Computed values

According to rev-vdW-DF2, MoHCp2 adsorbed on Si-terminated Mo5Si3(110) (remark: this method missed its lab check) has a formation energy referenced to solid Mo and gas-phase CH4 and H2 of 9.91 eV.
According to optB88-vdW//rev-vdW-DF2, C2H5 adsorbed on CH2CHCHCH2-precovered Mo(110) with 1.8 CH2CHCHCH2 per nm² (surface cell area 1.12 nm²) (remark: the same calculation in rev-vdW-DF2 missed its lab check on clean surfaces; the layer has a lower arrangement that the search missed) has a formation energy relative to CH4(g) and H2(g) of 0.64 eV and a change in E_ads with respect to the pristine surface (positive = less strongly bound) of 0.15 eV.
At the rev-vdW-DF2 level, Rh(cyclo[CCHCHCHCH])(cod) adsorbed on Rh(100) (cod: 1,5-cyclooctadiene) (remark: this method missed its lab check; an adsorbate's ring lies on the surface, and has nearly left its metal) shows a formation energy referenced to solid Rh and gas-phase CH4 and H2 of 10.21 eV.
At the DFT (r2SCAN) level, O_i defect in amorphous In-Ga-Zn oxide, cation ratio In:Ga:Zn = 3:2:1 (at a site where it rests at charge 0 as a peroxide ion, with O bonded to In at 2.28 Å, In at 2.43 Å, In at 2.49 Å, and O bonded to In at 2.14 Å, In at 2.20 Å, In at 2.43 Å, Fermi level at the conduction band minimum, against ½O2) (remark: a learned potential made the glass; not checked against measurements, and a related check on crystals missed; a single hole may be bound too weakly; one site in one model; a lower form of another sort isn't counted; the holes would rather be in the valence band) shows a formation energy in charge state -1 of 0.10 eV.
According to HISS, a near-interface carbon interstitial in SiO2/Si(001) model 2 (1.3 Å into the Si from interface 1, bonded to 3 Si at charge +1, bonded to 3 Si at charge -2, Fermi level at the VBM of Si, against graphite) (remark: one site in one model; not checked against measurements) has a defect formation energy in charge state 0 of 2.26 eV and a defect formation energy in charge state -1 of 4.04 eV.
At the r²SCAN+rVV10//rev-vdW-DF2 level, SiH2I adsorbed on Ru/Si-terminated CsCl-type RuSi(110) precovered with 3.1 PF3 per nm² (surface cell area 0.97 nm²) (remark: the same calculation in rev-vdW-DF2 missed its lab check on clean surfaces) shows a ΔEf (vs. SiH4(g), HI(g), H2(g)) of -2.19 eV and a change in E_ads with respect to the pristine surface (positive = less strongly bound) of 0.23 eV.
According to optB88-vdW//rev-vdW-DF2, W(CH3) on Si-terminated tetragonal WSi2(112) with 14.5 preadsorbed Si atoms/nm² (surface cell area 1.24 nm²) (remark: the same calculation in rev-vdW-DF2 missed its lab check on clean surfaces; the surface itself rearranges; the search may have missed a lower arrangement of the layer) has a formation energy referenced to solid W and gas-phase CH4 and H2 of 0.96 eV and a change in E_ads with respect to the pristine surface (positive = less strongly bound) of 0.01 eV.
At the optB88-vdW//rev-vdW-DF2 level, adsorbed Hf(HCl)(NH)Cl3 on Hf/N-terminated HfN(100) (remark: the same calculation in rev-vdW-DF2 missed its lab check; some starts fell apart, so it may be short-lived) shows an E_f (vs. Hf(s), HCl(g), NH3(g), H2(g)) of -10.00 eV.